Crystal, Space group, Functional, Formation energy from the elements [eV atom⁻¹], lab value
Al₁₅Cu₁₆S₈ScSe₂₄, No. 1, B3LYP, -1.0, -
AgGd₂Si₃, No. 70, r2SCAN+rVV10, -0.7, -
AlO₃Y perovskite, -, HSE06, -3.5, "formation enthalpy -1813.4 kJ/mol (perovskite, 298 K)"
CoO₆Y₃, No. 148, r2SCAN, -3.2, -
BiCd2AlO6, R3, r2SCAN+rVV10, -1.7, -
dhcp La, P63/mmc, r2SCAN+rVV10, 0.0, -
S₁₆Te₇W, No. 166, HSE06+D3, 0.1, -
K3BiO4, P2/c, r2SCAN, -1.4, -
Ga₂Mn₃O₈, No. 12, r2SCAN+U, -2.0, -
Fe₃TcZr₂, No. 194, r2SCAN, -0.2, -
In2V2O7, C2/m, r2SCAN, -2.3, -
Mo₄N₃, No. 44, r2SCAN, -0.5, -
CuPt₂Ti, No. 123, r2SCAN+rVV10, -0.7, -
zircon-type CrHoO₄, -, r2SCAN+U, -2.8, -
O₆Si₂Zr, No. 15, r2SCAN, -3.2, -
NdCu3Ga4O12, Im-3, r2SCAN+U, -1.8, -